formula; symmetry; system; method; HSE06 migration energy for vacancy-mediated Li diffusion along the most favorable pathway [eV]
Li4Fe3CrO8; Pmma; ion: Li, by: vacancy, directions: 1; a search for hops corrected in HSE06 (with a learned potential, which alone relaxed some or all structures); 0.18